RuOs (P-6m2) / r²SCAN / surface energy for the energetically favored orientation and termination: 2.80 J/m² / Φ (lowest-energy face, lowest-energy termination): 4.89 eV